Computed values

Formula  Space group  Functional  Result
LaCu4Fe3O12  Im-3  r²SCAN+U  net magnetic moment 0.00 μB per atom
Tl2Cu2SnSe4  Ibam  r²SCAN+rVV10  bulk modulus 35 GPa